[rev-vdW-DF2] pseudomorphic palladium on a bare TaC (100) surface (remark: the same calculation in r2SCAN+rVV10 missed its lab check on wetting): energy per atom to add monolayer 1 from the unstrained bulk metal (negative if it wets) = 0.15 eV, energy per atom to add monolayer 2 from the unstrained bulk metal = 0.06 eV, energy per atom to add monolayer 3 from the unstrained bulk metal = 0.08 eV, change in surface energy from the first monolayer, against the bulk metal = 0.24 J/m², binding energy per atom of the first monolayer against free atoms (positive if bound) = 3.88 eV
[rev-vdW-DF2] pseudomorphic V on monolayer h-BN (remark: the same calculation in r2SCAN+rVV10 missed its lab check on wetting): energy per atom to add monolayer 1 from the unstrained bulk metal (negative if it wets) = 1.34 eV, energy per atom to add monolayer 2 from the unstrained bulk metal = 0.40 eV, energy per atom to add monolayer 3 from the unstrained bulk metal = 0.23 eV, change in surface energy from the first monolayer, against the bulk metal = 3.93 J/m²
[RPBE] coherent epitaxial Co film on Ag(110) (remark: the same calculation in r2SCAN+rVV10 missed its lab check on wetting): energy per atom to add monolayer 1 from the unstrained bulk metal (negative if it wets) = 1.62 eV, change in surface energy from the first monolayer, against the bulk metal = 2.07 J/m², binding energy per atom of the first monolayer against free atoms (positive if bound) = 2.73 eV, energy per atom to bury the first monolayer under the substrate's top layer = -0.21 eV
[RPBE] coherent epitaxial Mo film on Nb(100) (remark: the same calculation in r2SCAN+rVV10 missed its lab check on wetting): energy per atom to add monolayer 1 from the unstrained bulk metal (negative if it wets) = 0.37 eV, energy per atom to add monolayer 2 from the unstrained bulk metal = 0.10 eV, energy per atom to add monolayer 3 from the unstrained bulk metal = 0.15 eV, change in surface energy from the first monolayer, against the bulk metal = 0.54 J/m², binding energy per atom of the first monolayer against free atoms (positive if bound) = 5.28 eV, energy per atom to bury the first monolayer under the substrate's top layer = -0.51 eV
[rev-vdW-DF2] coherent epitaxial Pt film on Fe(100) (remark: the same calculation in r2SCAN+rVV10 missed its lab check on wetting): energy per atom to add monolayer 1 from the unstrained bulk metal (negative if it wets) = -0.70 eV, energy per atom to add monolayer 2 from the unstrained bulk metal = 0.14 eV, energy per atom to add monolayer 3 from the unstrained bulk metal = 0.03 eV, change in surface energy from the first monolayer, against the bulk metal = -1.42 J/m², energy per atom to bury the first monolayer under the substrate's top layer = 0.42 eV
[PBEsol] coherent epitaxial V film on Al(110) (remark: the same calculation in r2SCAN+rVV10 missed its lab check on wetting): energy per atom to add monolayer 1 from the unstrained bulk metal (negative if it wets) = 1.08 eV, change in surface energy from the first monolayer, against the bulk metal = 1.52 J/m², energy per atom to bury the first monolayer under the substrate's top layer = -1.23 eV
[PBEsol] coherent epitaxial Ti film on Pt(100) (remark: the same calculation in r2SCAN+rVV10 missed its lab check on wetting): energy per atom to add monolayer 1 from the unstrained bulk metal (negative if it wets) = -0.99 eV, energy per atom to add monolayer 2 from the unstrained bulk metal = -0.26 eV, energy per atom to add monolayer 3 from the unstrained bulk metal = 0.04 eV, change in surface energy from the first monolayer, against the bulk metal = -2.06 J/m², binding energy per atom of the first monolayer against free atoms (positive if bound) = 6.81 eV, energy per atom to bury the first monolayer under the substrate's top layer = -1.79 eV
[RPBE] coherent epitaxial Cu film on Fe(110) (remark: the same calculation in r2SCAN+rVV10 missed its lab check on wetting): energy per atom to add monolayer 1 from the unstrained bulk metal (negative if it wets) = -0.17 eV, energy per atom to add monolayer 2 from the unstrained bulk metal = -0.01 eV, energy per atom to add monolayer 3 from the unstrained bulk metal = 0.05 eV, change in surface energy from the first monolayer, against the bulk metal = -0.48 J/m², binding energy per atom of the first monolayer against free atoms (positive if bound) = 3.21 eV, energy per atom to bury the first monolayer under the substrate's top layer = 0.49 eV
[PBEsol] pseudomorphic Pt overlayer on TiN(111) with a complete O layer occupying the next N lattice sites (remark: the same calculation in r2SCAN+rVV10 missed its lab check on wetting; an idealized termination): energy per atom to add monolayer 1 from the unstrained bulk metal (negative if it wets) = 2.06 eV, energy per atom to add monolayer 2 from the unstrained bulk metal = 0.05 eV, energy per atom to add monolayer 3 from the unstrained bulk metal = 0.04 eV, change in surface energy from the first monolayer, against the bulk metal = 4.27 J/m²
[r2SCAN+rVV10] pseudomorphic Au overlayer on TiN(111) with a complete O layer occupying the next N lattice sites (remark: this method missed its lab check on wetting; an idealized termination): energy per atom to add monolayer 1 from the unstrained bulk metal (negative if it wets) = 0.82 eV, energy per atom to add monolayer 2 from the unstrained bulk metal = 0.17 eV, energy per atom to add monolayer 3 from the unstrained bulk metal = 0.01 eV, change in surface energy from the first monolayer, against the bulk metal = 1.70 J/m², binding energy per atom of the first monolayer against free atoms (positive if bound) = 3.00 eV
[rev-vdW-DF2] pseudomorphic rhodium on a bare TiC (100) surface (remark: the same calculation in r2SCAN+rVV10 missed its lab check on wetting): energy per atom to add monolayer 1 from the unstrained bulk metal (negative if it wets) = 0.43 eV, energy per atom to add monolayer 2 from the unstrained bulk metal = 0.39 eV, energy per atom to add monolayer 3 from the unstrained bulk metal = 0.11 eV, change in surface energy from the first monolayer, against the bulk metal = 0.73 J/m², binding energy per atom of the first monolayer against free atoms (positive if bound) = 5.68 eV
[r2SCAN+rVV10] coherent epitaxial Cu film on Au(110) (remark: this method missed its lab check on wetting; a form with a torn or sheared substrate is lower): energy per atom to add monolayer 1 from the unstrained bulk metal (negative if it wets) = 0.13 eV, change in surface energy from the first monolayer, against the bulk metal = 0.18 J/m², binding energy per atom of the first monolayer against free atoms (positive if bound) = 4.00 eV, energy per atom to bury the first monolayer under the substrate's top layer = -0.02 eV
[rev-vdW-DF2] Pb grown pseudomorphically on monolayer WS2 (remark: the same calculation in r2SCAN+rVV10 missed its lab check on wetting): energy per atom to add monolayer 1 from the unstrained bulk metal (negative if it wets) = 0.52 eV, energy per atom to add monolayer 2 from the unstrained bulk metal = 0.17 eV, energy per atom to add monolayer 3 from the unstrained bulk metal = 0.20 eV, change in surface energy from the first monolayer, against the bulk metal = 0.96 J/m²
[r2SCAN+rVV10] coherent epitaxial Os film on W(110) (remark: this method missed its lab check on wetting): energy per atom to add monolayer 1 from the unstrained bulk metal (negative if it wets) = 0.12 eV, energy per atom to add monolayer 2 from the unstrained bulk metal = 0.64 eV, energy per atom to add monolayer 3 from the unstrained bulk metal = 0.45 eV, change in surface energy from the first monolayer, against the bulk metal = 0.28 J/m², binding energy per atom of the first monolayer against free atoms (positive if bound) = 8.44 eV, energy per atom to bury the first monolayer under the substrate's top layer = 0.59 eV
[rev-vdW-DF2] pseudomorphic Co on Ni(100) (remark: the same calculation in r2SCAN+rVV10 missed its lab check on wetting): energy per atom to add monolayer 1 from the unstrained bulk metal (negative if it wets) = 0.15 eV, change in surface energy from the first monolayer, against the bulk metal = 0.39 J/m², binding energy per atom of the first monolayer against free atoms (positive if bound) = 5.02 eV, energy per atom to bury the first monolayer under the substrate's top layer = -0.20 eV
[rev-vdW-DF2] pseudomorphic Ru overlayer on TiN(111) with a complete O layer occupying the next N lattice sites (remark: the same calculation in r2SCAN+rVV10 missed its lab check on wetting; an idealized termination): energy per atom to add monolayer 1 from the unstrained bulk metal (negative if it wets) = 2.77 eV, energy per atom to add monolayer 2 from the unstrained bulk metal = -0.22 eV, energy per atom to add monolayer 3 from the unstrained bulk metal = 0.29 eV, change in surface energy from the first monolayer, against the bulk metal = 5.74 J/m², binding energy per atom of the first monolayer against free atoms (positive if bound) = 4.39 eV
[PBEsol] coherent epitaxial Os film on Nb(100) (remark: the same calculation in r2SCAN+rVV10 missed its lab check on wetting): energy per atom to add monolayer 1 from the unstrained bulk metal (negative if it wets) = 0.03 eV, energy per atom to add monolayer 2 from the unstrained bulk metal = 1.04 eV, energy per atom to add monolayer 3 from the unstrained bulk metal = 1.01 eV, change in surface energy from the first monolayer, against the bulk metal = 0.05 J/m², binding energy per atom of the first monolayer against free atoms (positive if bound) = 9.43 eV, energy per atom to bury the first monolayer under the substrate's top layer = -0.20 eV
[RPBE] coherent epitaxial Re film on Zr(0001) (remark: the same calculation in r2SCAN+rVV10 missed its lab check on wetting; the slab's magnetism may be an artefact): energy per atom to add monolayer 1 from the unstrained bulk metal (negative if it wets) = 1.24 eV, energy per atom to add monolayer 2 from the unstrained bulk metal = 0.71 eV, energy per atom to add monolayer 3 from the unstrained bulk metal = 0.90 eV, change in surface energy from the first monolayer, against the bulk metal = 2.16 J/m², binding energy per atom of the first monolayer against free atoms (positive if bound) = 5.80 eV, energy per atom to bury the first monolayer under the substrate's top layer = -0.89 eV
[RPBE] pseudomorphic osmium on a bare TiN (100) surface (remark: the same calculation in r2SCAN+rVV10 missed its lab check on wetting): energy per atom to add monolayer 1 from the unstrained bulk metal (negative if it wets) = 2.27 eV, energy per atom to add monolayer 2 from the unstrained bulk metal = -0.16 eV, energy per atom to add monolayer 3 from the unstrained bulk metal = 0.74 eV, change in surface energy from the first monolayer, against the bulk metal = 4.08 J/m², binding energy per atom of the first monolayer against free atoms (positive if bound) = 5.32 eV
[rev-vdW-DF2] coherent epitaxial Au film on Pd(100) (remark: the same calculation in r2SCAN+rVV10 missed its lab check on wetting): energy per atom to add monolayer 1 from the unstrained bulk metal (negative if it wets) = -0.43 eV, energy per atom to add monolayer 2 from the unstrained bulk metal = -0.01 eV, energy per atom to add monolayer 3 from the unstrained bulk metal = 0.03 eV, change in surface energy from the first monolayer, against the bulk metal = -0.90 J/m², binding energy per atom of the first monolayer against free atoms (positive if bound) = 3.80 eV, energy per atom to bury the first monolayer under the substrate's top layer = 0.31 eV
[RPBE] coherent epitaxial Cu film on Pt(111) (remark: the same calculation in r2SCAN+rVV10 missed its lab check on wetting): energy per atom to add monolayer 1 from the unstrained bulk metal (negative if it wets) = -0.11 eV, energy per atom to add monolayer 2 from the unstrained bulk metal = 0.01 eV, energy per atom to add monolayer 3 from the unstrained bulk metal = 0.09 eV, change in surface energy from the first monolayer, against the bulk metal = -0.26 J/m², binding energy per atom of the first monolayer against free atoms (positive if bound) = 3.15 eV, energy per atom to bury the first monolayer under the substrate's top layer = -0.35 eV
[PBEsol] coherent epitaxial W film on Nb(100) (remark: the same calculation in r2SCAN+rVV10 missed its lab check on wetting): energy per atom to add monolayer 1 from the unstrained bulk metal (negative if it wets) = 0.88 eV, energy per atom to add monolayer 2 from the unstrained bulk metal = 0.09 eV, energy per atom to add monolayer 3 from the unstrained bulk metal = 0.19 eV, change in surface energy from the first monolayer, against the bulk metal = 1.32 J/m², binding energy per atom of the first monolayer against free atoms (positive if bound) = 8.26 eV, energy per atom to bury the first monolayer under the substrate's top layer = -0.87 eV
[rev-vdW-DF2] Al grown pseudomorphically on monolayer MoS2 (remark: the same calculation in r2SCAN+rVV10 missed its lab check on wetting): energy per atom to add monolayer 1 from the unstrained bulk metal (negative if it wets) = 0.84 eV, energy per atom to add monolayer 2 from the unstrained bulk metal = 0.21 eV, energy per atom to add monolayer 3 from the unstrained bulk metal = 0.06 eV, change in surface energy from the first monolayer, against the bulk metal = 1.54 J/m², binding energy per atom of the first monolayer against free atoms (positive if bound) = 2.51 eV
[rev-vdW-DF2] coherent epitaxial W film on Al(100) (remark: the same calculation in r2SCAN+rVV10 missed its lab check on wetting): energy per atom to add monolayer 1 from the unstrained bulk metal (negative if it wets) = 1.58 eV, energy per atom to add monolayer 2 from the unstrained bulk metal = 0.56 eV, energy per atom to add monolayer 3 from the unstrained bulk metal = 0.46 eV, change in surface energy from the first monolayer, against the bulk metal = 3.09 J/m², binding energy per atom of the first monolayer against free atoms (positive if bound) = 7.16 eV, energy per atom to bury the first monolayer under the substrate's top layer = -1.03 eV
[rev-vdW-DF2] coherent epitaxial Nb film on Al(110) (remark: the same calculation in r2SCAN+rVV10 missed its lab check on wetting): energy per atom to add monolayer 1 from the unstrained bulk metal (negative if it wets) = 0.91 eV, energy per atom to add monolayer 2 from the unstrained bulk metal = 0.12 eV, energy per atom to add monolayer 3 from the unstrained bulk metal = 0.15 eV, change in surface energy from the first monolayer, against the bulk metal = 1.26 J/m², energy per atom to bury the first monolayer under the substrate's top layer = -1.37 eV
[PBEsol] coherent epitaxial Ni film on Ag(110) (remark: the same calculation in r2SCAN+rVV10 missed its lab check on wetting): energy per atom to add monolayer 1 from the unstrained bulk metal (negative if it wets) = 1.22 eV, change in surface energy from the first monolayer, against the bulk metal = 1.68 J/m², binding energy per atom of the first monolayer against free atoms (positive if bound) = 4.24 eV, energy per atom to bury the first monolayer under the substrate's top layer = -0.22 eV
[rev-vdW-DF2] pseudomorphic zinc on a bare TaC (100) surface (remark: the same calculation in r2SCAN+rVV10 missed its lab check on wetting): energy per atom to add monolayer 1 from the unstrained bulk metal (negative if it wets) = 0.31 eV, energy per atom to add monolayer 2 from the unstrained bulk metal = -0.08 eV, energy per atom to add monolayer 3 from the unstrained bulk metal = 0.03 eV, change in surface energy from the first monolayer, against the bulk metal = 0.50 J/m², binding energy per atom of the first monolayer against free atoms (positive if bound) = 0.80 eV
[rev-vdW-DF2] coherent epitaxial Au film on Nb(100) (remark: the same calculation in r2SCAN+rVV10 missed its lab check on wetting): energy per atom to add monolayer 1 from the unstrained bulk metal (negative if it wets) = -1.07 eV, energy per atom to add monolayer 2 from the unstrained bulk metal = -0.17 eV, energy per atom to add monolayer 3 from the unstrained bulk metal = 0.10 eV, change in surface energy from the first monolayer, against the bulk metal = -1.59 J/m², binding energy per atom of the first monolayer against free atoms (positive if bound) = 4.44 eV, energy per atom to bury the first monolayer under the substrate's top layer = 1.53 eV
[RPBE] coherent epitaxial V film on Nb(100) (remark: the same calculation in r2SCAN+rVV10 missed its lab check on wetting): energy per atom to add monolayer 1 from the unstrained bulk metal (negative if it wets) = 0.15 eV, energy per atom to add monolayer 2 from the unstrained bulk metal = 0.16 eV, energy per atom to add monolayer 3 from the unstrained bulk metal = 0.10 eV, change in surface energy from the first monolayer, against the bulk metal = 0.21 J/m², binding energy per atom of the first monolayer against free atoms (positive if bound) = 4.69 eV, energy per atom to bury the first monolayer under the substrate's top layer = -0.07 eV
[r2SCAN+rVV10] coherent epitaxial Re film on Pd(100) (remark: this method missed its lab check on wetting; the slab's magnetism may be an artefact): energy per atom to add monolayer 1 from the unstrained bulk metal (negative if it wets) = 1.37 eV, energy per atom to add monolayer 2 from the unstrained bulk metal = -0.25 eV, energy per atom to add monolayer 3 from the unstrained bulk metal = 0.04 eV, change in surface energy from the first monolayer, against the bulk metal = 2.89 J/m², binding energy per atom of the first monolayer against free atoms (positive if bound) = 6.59 eV
[RPBE] pseudomorphic copper on a bare TiC (100) surface (remark: the same calculation in r2SCAN+rVV10 missed its lab check on wetting): energy per atom to add monolayer 1 from the unstrained bulk metal (negative if it wets) = 0.68 eV, energy per atom to add monolayer 2 from the unstrained bulk metal = -0.43 eV, energy per atom to add monolayer 3 from the unstrained bulk metal = 0.22 eV, change in surface energy from the first monolayer, against the bulk metal = 1.17 J/m², binding energy per atom of the first monolayer against free atoms (positive if bound) = 2.35 eV
[r2SCAN+rVV10] Ti grown pseudomorphically on monolayer MoS2 (remark: this method missed its lab check on wetting): energy per atom to add monolayer 1 from the unstrained bulk metal (negative if it wets) = 0.67 eV, energy per atom to add monolayer 2 from the unstrained bulk metal = -0.06 eV, energy per atom to add monolayer 3 from the unstrained bulk metal = 0.19 eV, change in surface energy from the first monolayer, against the bulk metal = 1.23 J/m², binding energy per atom of the first monolayer against free atoms (positive if bound) = 4.20 eV